DFT results

crystal & system & method & remark & quadrupole coupling C_Q of ¹⁷O [MHz] \\
\hline
amorphous InGaZnO4 with a low mass density of 4.75 g cm⁻³ & O atom (bonded to 3 In; 3.42 Å from the defect) at an O vacancy holding two H (charge +2; as one H on metal and a hydroxyl; the missing O was bonded to 2 In and 1 Zn; nearest metals In at 2.0 Å, Zn at 2.5 Å, Zn at 2.8 Å, Zn at 3.7 Å and Ga at 4.0 Å) & LAK on r²SCAN geometries & such values missed their lab check; a learned potential made the glass; includes a lasting rearrangement of the glass & 4.92 \\